According to PBE, YScInN3 (space group P3m1, trigonal) (+3% biaxial strain in (0001), no Poisson relaxation) has a wavenumber of the lowest-lying optical phonon at the Brillouin zone centre (negative if imaginary) of 83.34 cm^-1 and an average high-frequency dielectric constant of 9.706.